First-principles data

crystal, system, functional, remark, "pseudocubic lattice parameter b_pc, with a_pc ≤ b_pc ≤ c_pc [Å]"
tetragonal (P42/nmc) HfO2:Y with Y at a cation-site fraction of 6.25% and compensating V_O at an O-site fraction of 1.56%, "clamped to the polar phase's (001) plane at 0% biaxial strain, in its own lowest orientation, one quasi-random Hf30Y2O63 cell", r2SCAN, "not checked against measurements; the tetragonal cell is distorted, and is tetragonal only on average", 5.101